DFT results

Crystal	Space group	Case	Theory	Fermi contact hyperfine coupling a$_{iso}$ of ¹⁷O [MHz]	A$_{dip}$(¹⁷O) (A∥ = A$_{iso}$ + 2A_dip) [MHz]	Quadrupolar coupling constant χ of oxygen-17 [MHz]	Quadrupolar asymmetry parameter η$_{Q}$	Integrated spin magnetization in the atom's Voronoi volume [electrons]	s-orbital spin population in the atom's PAW sphere [electrons]
α-quartz SiO2	P3221	Zr on Si's site next to interstitial O, charge -1, spin 1/2, about C1 symmetry, nucleus: O with 2 Si at 1.59 to 1.62 Å, 2.57 Å from the atom with the most spin	HSE06	-14.3	-3.05	-5.59	0.02	0.017	0.002